According to one-shot HSE06 on r2SCAN+rVV10 orbitals and geometries, a free-standing (101) slab of tetragonal (P42/nmc) HfO2 with 5 cation layers (Miller indices referred to a 3.6 × 3.6 × 5.2 Å cell, 6 H2O adsorbed per 45 Å² surface cell on each side) (remark: not checked against measurements; some molecules are loosely bound and turn easily; sensitive to the arrangement of H) has a change in ionisation energy from the bare film (from the bulk band edge, mean of both faces) of -2.03 eV.
At the rev-vdW-DF2 level, cyclo[C(CH2)CHCHCHCH]* + O* → cyclo[C(CH)CHCHCHCH]* + OH* on Ru(0001) (remark: not checked against measurements) shows a reaction energy (each species adsorbed separately) of 0.89 eV.
According to DFT-r2SCAN, H interstitial in amorphous In-Ga-Zn-O (In:Ga:Zn = 1:1:2) (q = -1, O–H group with O–In = 2.08, 2.28 Å, O–Zn = 2.29 Å, H···O = 1.91 Å to the next O) (remark: a learned potential made the glass; this method's wavenumbers just missed their lab check) has a harmonic O-H stretch wavenumber of 3342 cm-1, a O-H bond length of 0.986 Å and a Bader charge of H of 0.60 e.
At the PBE0-D3(BJ)//ωB97X-D3(BJ) level, the gas-phase dissociative ionization e⁻ + BCl3(PMe3) → BCl3⁺ + PMe3 + 2 e⁻ (remark: not checked against measurements) shows a thermochemical threshold energy at 0 K of 12.64 eV.
According to transition-state theory on optB88-vdW//r2SCAN+rVV10, the reaction MoO2Cl2 → MoOCl2* + O* at a full inhibitor layer of pivalic acid (bound by tBuCOOH → C5H9O* + O* + ½ H2; 2.6 per nm²) on clean (110) surface of molybdenum (supercell area 1.54 nm², p_gas = 10 Pa) (remark: not checked against measurements; from a constrained structure, not a true saddle; the inhibitors move aside, over an unknown barrier; the rate leaves out the wait in a deeper state, so may be far too fast; the top may be a constrained point on the way into the layer; with estimated vibrations) has a log10 of the net rate per site in s⁻¹, ignoring competing reactions (250 °C) of -0.6, a log10 of the net rate per site in s⁻¹, ignoring competing reactions (400 °C) of -0.6 and a log10 of the net rate per site in s⁻¹, ignoring competing reactions (550 °C) of -1.6.
According to r2SCAN+rVV10, regular indium-oxygen bond near the interface of amorphous Al2O3 on amorphous In3GaZn2O8 (3.3 Å into the amorphous In3GaZn2O8 from interface 2, total charge 0, reaction: among the atoms of In-O + HF, a step that breaks Zn-O and O-H and forms Zn-O, Zn-O and O-H) (remark: one path at one site in one model; a more direct path may be much lower; not checked against measurements) has an energy of the transition state relative to the neutral site alone and HF in the gas of 0.03 eV.
At the ωB97X-D3(BJ) level, the gas-phase protolysis Ir(EtCp)(cod) + HCOOH → Ir(HCOO)(cod) + EtCpH (EtCpH: 1-ethylcyclopentadiene, cod: 1,5-cyclooctadiene) shows a Ir-O distance (new bond in the first product) of 2.15 Å, a Ir-O Mayer bond order (new bond in the first product) of 0.79, a Hirshfeld charge on the Ir in the first product of 0.23 e, a H-C distance (new bond in the second product) of 1.11 Å and a H-C Mayer bond order (new bond in the second product) of 0.92.
According to r2SCAN+rVV10, an MFM capacitor at V = 0 (film: Pca21 Hf0.5Zr0.5O2 (001), both electrodes: W (110)) (8 cation planes thick, ordered alloy, bcc W strained to fit the film, abrupt single-domain model, polarization counted from cubic fluorite, with 1/2 F added for each outermost cation at its top interface, polarized toward the top interface, planes counted from the interface that the polarization points away from) (remark: not checked against measurements) has a mean cation Bader charge in cation plane 7 of 2.67 e and a mean cation Bader charge in cation plane 8 of 2.39 e.
According to transition-state theory on rev-vdW-DF2//r2SCAN+rVV10, the reaction HfCl4 → HfCl3* + Cl* at a full inhibitor layer of bis(dimethylamino)dimethylsilane (bound by SiMe2(NMe2)2 + H* → SiC4H12N* + C2H7N; 1.9 per nm²) on amorphous RuO2 film on Ru(0001) bearing 3.8 OH/nm² (model of the native oxide on Ru) (supercell area 1.57 nm², p_gas = 10 Pa) (remark: not checked against measurements; its electronic state is in doubt; one patch of a glass that a learned potential made; the product can fall back, so it assumes a further step that takes 1 s; with estimated vibrations) has a log10 of the net rate per site in s⁻¹, ignoring competing reactions (150 °C) of 0.9, a log10 of the net rate per site in s⁻¹, ignoring competing reactions (250 °C) of -2.1 and a log10 of the net rate per site in s⁻¹, ignoring competing reactions (350 °C) of -4.2.
According to DFT-r2SCAN, an O atom (bonded to 2 Ga; to 2 Ga and 1 Zn without the defect; 2.67 Å from the defect) at interstitial H (charge -1; as H on metal; nearest metals Ga at 1.6 Å, Zn at 1.7 Å, Ga at 2.5 Å, Ga at 3.0 Å and In at 3.0 Å) in amorphous In-Ga-Zn oxide (In:Ga:Zn = 2:3:1) (remark: such values missed their lab check; a learned potential made the glass; usually not the lowest form at this charge; includes a lasting rearrangement of the glass) has a quadrupole coupling C_Q of ¹⁷O of 4.59 MHz and a field-gradient asymmetry η of 0.81.
According to ωB97M-V//r2SCAN+rVV10, the etch step (*Ge)2(*SiH)SiF + HF(g) + H2O(g) → (*Ge)2SiF2 + *SiH2 + H2O(g) (HF breaking the Si-Si dimer bond, with H2O as the proton's relay; Ge in place of two of the site's Si neighbours) on (2×1)-reconstructed Si(100) carrying one H on every dimer atom (1.18 nm² surface cell) (remark: r2SCAN+rVV10 missed its lab check on barriers) has an activation barrier (from the adsorbed state) of 1.13 eV, a transition-state energy (relative to the separated reactants) of 0.36 eV and a reverse barrier (from the adsorbed products) of 2.25 eV.
At the HSE06 (partly with r2SCAN force constants) + T-matrix and Boltzmann transport level, the Pb_Mg defect in MgO (Fm-3m, cubic) (charge state 0, 1×10²⁰ defects per cm³) (remark: the same calculation in r2SCAN missed its lab check) shows a lattice thermal conductivity at 300 K (with only the defect's mass change) of 41.8 W/(m K) and a lattice thermal conductivity at 300 K (with only the defect's force-constant change) of 40.2 W/(m K).
According to r2SCAN on HSE06 geometries, Cu on Ga's site in β-Ga2O3 (C2/m) (charge -1, spin 1/2, on the Ga site with 6 O at a mean 2.00 Å, about C1 symmetry, nucleus: Cu with 6 O at 1.95 to 2.25 Å, part of the defect and with the most spin) has a net spin on the atom (in its Voronoi cell) of 0.726 electrons.
According to DFT-r2SCAN, an O atom (bonded to 1 In, 1 Ga and 2 Zn; 3.47 Å from the defect) at interstitial H (charge +1; as a hydroxyl; nearest metals Zn at 2.3 Å, In at 2.5 Å, Zn at 2.6 Å, Ga at 2.6 Å and Zn at 2.8 Å) in amorphous InGaZnO4 (remark: not checked against measurements; a learned potential made the glass; without the cell's charged background, about 0.2 eV higher per unit of positive charge; with the core hole its sign may differ) has an initial-state O 1s binding-energy shift (relative to its element's mean in the defect-free film) of 0.30 eV and an initial-state O 1s binding-energy shift (relative to the same atom without the defect) of 0.55 eV.
According to r2SCAN + spin-orbit coupling + a Boltzmann size-effect model, CaPt5 (P6/mmm, hexagonal) (grain-boundary-free, perfectly rough surfaces (p = 0), orientationally averaged) (remark: not checked against measurements; its bulk resistivity comes from a calculation that missed its lab check) has a thin-film resistivity at 295 K (5 nm thick) of 39.4 μΩ cm, a thin-film resistivity at 295 K (10 nm thick) of 31.8 μΩ cm, a thin-film resistivity at 295 K (20 nm thick) of 28.0 μΩ cm and a thin-film resistivity at 295 K (50 nm thick) of 25.8 μΩ cm.
At the DFT-r2SCAN level, the H_i defect in 2H-WS2 (P6_3/mmc, hexagonal) (2H polytype, at the measured lattice, charge -1, Cs symmetry, local vibrational mode: the 4th highest of 4, mostly of atoms other than the defect's H, in a phonon gap) (remark: its lab check passed, but had no case like this) shows a harmonic wavenumber of 240 cm-1, a harmonic wavenumber (D in place of the defect's H) of 237 cm-1 and a harmonic wavenumber (³⁴S in place of ³²S at an S 1.48 Å from the defect's H) of 234 cm-1.
According to r2SCAN with semicore states, an In atom (bonded to 6 O at 2.07 to 2.41 Å) in amorphous oxide with a metal composition of In:Ga:Zn = 3:1:1 (sample 3, generated by quenching, no defect introduced) (remark: such values missed their lab check, which had only other elements; a learned potential made the glass; the sign means little, as η is near 1) has a quadrupole coupling C_Q of ¹¹⁵In of 208 MHz.
According to rev-vdW-DF2, the splitting of surface-bound MoBr4 into surface-bound MoBr3 and one bromine adatom on the (001) face of beta-Mo2N terminated by molybdenum and nitrogen (remark: this method missed its lab check; it probably has a faster way to split; a reactant or product has no intact minimum) has an activation barrier from the adsorbed reactant of 0.46 eV and an energy of the transition state relative to the gas-phase reactant of -5.62 eV.
At the DFT-r2SCAN level, polar Pca2₁ ZrO2 with cation-site fractions of 3.12% Lu and 3.12% Nb (stress-free, one Zr30LuNbO64 SQS, homogeneous ferroelectric reversal along the tetragonal-mediated path) (remark: not checked against measurements) shows a switching barrier of 37.4 meV per formula unit, an energy of the reversed state relative to the start, with the dopants left in place of -1.3 meV per formula unit and a spontaneous polarization (half the charge switched along c) of 51.5 μC/cm².
According to a collision-limit estimate on r2SCAN-D4//PBE0-D3(BJ), the gas-phase reaction La(dmp)3 → La(dmp)2 + dmp (dmp: 3-dimethylaminopropyl) (remark: not checked against measurements; the functionals disagree widely) has a log10 of an upper bound on the high-pressure rate constant in s⁻¹ (200 °C) of -9.8, a log10 of an upper bound on the high-pressure rate constant in s⁻¹ (300 °C) of -4.2 and a log10 of an upper bound on the high-pressure rate constant in s⁻¹ (400 °C) of -0.4.
At the optB88-vdW//r2SCAN+rVV10 level, the reaction [C2H3O2]* + Hf(NO3)4 → NO3* + [C2H3O2]Hf(NO3)3 at a full inhibitor layer of acetic acid (bound by AcOH + NH2* → C2H3O2* + NH3; 4.3 per nm²), less one molecule per cell, on a-Si3N4 with 4.3 NH2/nm² and 4.3 NH/nm² (1.16 nm² supercell) (remark: not checked against measurements; its edge-sharing tetrahedra may be unusually reactive; one patch of a glass that a learned potential made; the slab has a lower form) shows a reaction energy (from the separated reactants to the adsorbed products) of -0.91 eV and a reaction energy (from the separated reactants to the separated products) of 0.02 eV.
At the ωB97X-D3(BJ) level, gaseous AlH(OiPr)⁺ (singlet, cation of: hydrido(isopropoxo)aluminium) shows a zero-point energy of 2.883 eV.
At the HSE06 ΔSCF on r2SCAN geometries level, the P_Al defect in alpha-Al2O3 (charge 0, atom: P with 3 O at 1.73 Å, part of the defect) (remark: such values missed their lab check, which had only other elements) shows a core-level P 2p binding-energy shift (relative to P on Al's site at charge +2) of -3.72 eV.
According to DFT-r2SCAN, the I2 stacking fault on (0001) in AlN (P63mc) has a fault energy of 213 mJ/m² and a fault energy before relaxation of 226 mJ/m².